Simulation summary

According to r2SCAN, orthorhombic MoNaO6P (#70) has a computed lowest direct bandgap of 3.13 eV.